{"formula": "ZrCp(NMe2)3 adsorbed on fluorinated monoclinic HfO2(-111), with 18.3 F per nm²", "case": "coverage 0.76 per nm², intact", "xc": "RPBE-D3//r2SCAN+rVV10", "remark": "not checked against measurements; partly dissociated, with a bond stretched by over 18%; the surface is metastable, as it has a lower form; a bond of the surface opens", "binding energy to the surface (negative if bound) [eV]": -2.06}
{"formula": "MoO2I adsorbed on Si-terminated tetragonal MoSi2(112)", "xc": "optB88-vdW//rev-vdW-DF2", "remark": "the same calculation in rev-vdW-DF2 missed its lab check; the surface itself rearranges", "ΔE_ads (negative for stable adsorption) [eV]": -5.00, "formation energy referenced to solid Mo and gas-phase HI, H2O and H2 [eV]": -3.56}
{"formula": "Zr(NMe2)4 adsorbed on Ir(111), with a quarter layer of O in fcc hollows (2×2)", "case": "coverage 0.98 per nm², intact", "xc": "vdW-DF2", "remark": "not checked against measurements", "binding energy to the surface (negative if bound) [eV]": -2.25}
{"formula": "SiH2Cl2 adsorbed on a β-Si3N4(0001) surface terminated with 6.0 OH nm⁻² and 6.0 NH nm⁻²", "case": "coverage 0.67 per nm², intact", "xc": "ωB97M-V//r2SCAN+rVV10", "remark": "not checked against measurements; the surface is metastable, as it has a lower form", "binding energy to the surface (negative if bound) [eV]": -0.48}
{"formula": "AlMeCl2 adsorbed on hydroxylated monoclinic ZrO2(-111), with 4.5 bridging OH per nm²", "case": "coverage 0.75 per nm², intact", "xc": "rev-vdW-DF2//r2SCAN+rVV10", "remark": "not checked against measurements; counts from the monomer, though the vapour can be largely dimers; a bond of the surface opens", "binding energy to the surface (negative if bound) [eV]": -2.91}
{"formula": "SiHCl3 adsorbed on Si-terminated PtSi(011) (axes b < a < c)", "xc": "rev-vdW-DF2", "remark": "this method missed its lab check", "ΔE_ads (negative for stable adsorption) [eV]": -0.37, "formation energy w.r.t. HCl(g) + SiH4(g) + H2(g) [eV]": -2.79}
{"formula": "RuCp2 adsorbed on α-cristobalite SiO2(101) with 4.9 Si-CH3 per nm²", "case": "coverage 0.61 per nm², intact", "xc": "RPA+rSE@PBEsol//r2SCAN+rVV10", "remark": "not checked against measurements", "binding energy to the surface (negative if bound) [eV]": -0.52}
{"formula": "V(NMe2)4 adsorbed on bare Cu(111)", "case": "coverage 1.14 per nm², intact", "xc": "r2SCAN+rVV10", "remark": "this method missed its lab check", "binding energy to the surface (negative if bound) [eV]": -1.12}
{"formula": "adsorbed N atom on Ge(100)-2×1 with each dimer capped by one OH and one H and all OH groups along one side of the row", "case": "coverage 0.78 per nm²", "xc": "HSE06-D3//r2SCAN+rVV10", "remark": "not checked against measurements; the gap nearly closes, so it's sensitive to the cell and method; at best metastable, as a reacted form is lower in r2SCAN+rVV10; a bond of the surface opens", "binding energy to the surface (negative if bound) [eV]": -3.38, "binding energy relative to ½ N2 (negative = more stable than ½ N2) [eV]": 1.53}
{"formula": "N2 adsorbed on Si-terminated ZrSi2(021) (axes c < a < b)", "xc": "r2SCAN+rVV10//rev-vdW-DF2", "remark": "the same calculation in rev-vdW-DF2 missed its lab check", "ΔE_ads (negative for stable adsorption) [eV]": -0.35, "formation energy ΔEf with respect to gaseous NH3 and H2 [eV]": 1.64}
{"formula": "Ru(PhEt)(chd) adsorbed on Ru(0001) precovered with 1.3 PhEt per nm²", "case": "1.59 nm² cell, PhEt: ethylbenzene, chd: 1,3-cyclohexadiene", "xc": "rev-vdW-DF2", "remark": "this method missed its lab check on clean surfaces", "ΔE_ads (negative for stable adsorption) [eV]": -1.26, "change in adsorption energy relative to the clean surface (positive = weaker binding) [eV]": 0.68}
{"formula": "AlH2(CH2CHCH2) adsorbed on Al/Rh-terminated RhAl(110)", "xc": "optB88-vdW//rev-vdW-DF2", "remark": "the same calculation in rev-vdW-DF2 missed its lab check", "ΔE_ads (negative for stable adsorption) [eV]": -3.08, "formation energy E_f with respect to solid aluminum and gaseous CH4 and H2 [eV]": 0.83}